Simulation summary

At the LAK level, a (11-20) film of NaBiS2 (about 8 Å thick ({110} on the underlying cubic axes), with Sb for the outermost Bi) shows a calculated smallest direct gap of 2.357 eV.